Compound	Symmetry	Case	Theory	Calculated band gap [eV]
CoPt3Al4	R3	at 6 GPa	HSE06	0.00
Ti₂ZrCaO₇	No. 5	-	HSE06	5.43